Calculated properties

With r²SCAN0, we obtain for O32 Rb1 Sr23 Zr4 (space group Cmmm) a formation energy of -3.07 eV per atom.
Calculations on Al40 Ga1 O96 Sc23 (space group C222) with r²SCAN yield a formation energy of -3.45 eV per atom.
With r²SCAN, we obtain for Au3 Pd4 Sc1 (space group I4/mmm) a formation energy of -0.51 eV per atom.
Calculations on Ag24 As1 S32 Sb7 (space group Cm) with r²SCANh yield a formation energy of -0.21 eV per atom.
With r²SCAN, we obtain for MoSi2-type Ti2Zn a formation energy of -0.18 eV per atom.
Calculations on Na2Ti2Si2O9 (space group Pbcn) with r²SCAN yield a formation energy of -3.01 eV per atom.
With r²SCAN+D4, we obtain for Ge1 Sb4 Se4 (space group P-3m1) a formation energy of -0.17 eV per atom.
Calculations on Li1 P1 Sr1 (space group P6_3/mmc) with r²SCAN yield a formation energy of -1.16 eV per atom.
Calculations on Ba1 Mg2 O3 (space group Immm) with HSE yield a formation energy of -2.67 eV per atom.
With r²SCAN, we obtain for ZrFe5Si3 (space group P63/m) a formation energy of -0.34 eV per atom.
Calculations on Ti4TaV (space group C2/m) with r²SCAN yield a formation energy of 0.04 eV per atom.
With r²SCAN, we obtain for Bi2 Mn1 Ti4 (space group I4/mcm) (non-spin-polarized) a formation energy of -0.25 eV per atom.
Calculations on ThCr2Si2-type SrPd2Sb2 (space group I4/mmm) with r²SCAN yield a formation energy of -0.82 eV per atom.
With r²SCAN, we obtain for Co4 Fe1 Ni4 (space group I4/mmm) a formation energy of -0.02 eV per atom.
Calculations on Ag15 Cd8 Na1 S32 Si8 (space group P1) with r²SCANh yield a formation energy of -0.64 eV per atom.
With r²SCAN, we obtain for Al2 Ga1 Mn1 (space group P4_2/mnm) a formation energy of -0.14 eV per atom.
With r²SCAN+rVV10, we obtain for Mg1 Mn1 Te2 (space group P-4m2) a formation energy of -0.78 eV per atom.
Calculations on Ag3 Hf20 Pb1 Sn12 (space group P-31m) with r²SCAN yield a formation energy of -0.37 eV per atom.
With r²SCAN, we obtain for MgB7 (magnesium heptaboride) (space group Imma) a formation energy of -0.16 eV per atom.
Calculations on Ag1 Cu1 Si1 Te4 Zn1 (space group I-4) with r²SCAN yield a formation energy of -0.23 eV per atom.
Calculations on Li7 O6 Ta1 (space group R3) with r²SCAN yield a formation energy of -2.38 eV per atom.
With HSE, we obtain for S1 Sc2 Si1 (space group I4_1/amd) a formation energy of -1.40 eV per atom.
Calculations on Ni5 Pt1 (space group Cmmm) with r²SCAN yield a formation energy of -0.05 eV per atom.
Calculations on C2 Fe1 Mg1 O6 (space group R-3) with r²SCAN+U yield a formation energy of -1.96 eV per atom.